Simulation summary

tetragonal Ca2 Cu4 P1 Si3 (P4mm, tetragonal), arsenic substitutional on phosphorus, 1 in 4; AM05; average DOS within approximately ±0.4 eV of the Fermi level: 0.262 states/eV per atom
trigonal Cs2 H6 Mn1 Na1 (P-3m1, trigonal), neutral manganese monovacancy, 60-atom cell; r²SCAN; mean radial shift ⟨Δr⟩ of the defect's first neighbours (negative if inward): 1.031 angstrom; maximum change in position of a host atom: 1.046 angstrom